copper dialuminide (space group I4/mcm) (C16 structure, in shear on (011) along [11-1], other stresses relaxed) was studied in DFT (r2SCAN), where its minimum eigenvalue of the acoustic tensor at 21% shear strain equals 16.4 GPa.
Within DFT (r2SCAN), trisilicon tetranitride (space group P31c) (α-Si3N4-type structure, in shear on (0001) along [11-20], other stresses relaxed) (remark: the indices depend on the axes' setting, which may be turned 180° about c from the usual one) is found to have a minimum eigenvalue of the acoustic tensor at 35% shear strain of 26.0 GPa.